* Ru(0001)/w-Al0.67Sc0.33N(0001)/Ru(0001) junction in short circuit, 8 cation planes thick, ordered alloy with zigzag chains of the rarer cation, hcp Ru strained to fit the film, abrupt single-domain model, with 2/3 N added for each outermost cation at its top interface, polarized toward the top interface: r2SCAN+rVV10 (remark: not checked against measurements) out-of-plane polarization ratio P_mid-film/P_bulk 103 %
* polar o-phase (Pca21) Hf0.5Zr0.5O2 (111) layer between two grounded Pt (111) contacts, 6 cation planes thick, ordered alloy, fcc Pt strained to fit the film, abrupt single-domain model, polarization counted from cubic fluorite, with Si in place of all the outermost cations at its top interface, polarized away from the top interface: r2SCAN+rVV10 (remark: not checked against measurements; an electrode reconstructed; the film became distorted at an interface) out-of-plane polarization ratio P_mid-film/P_bulk 52 %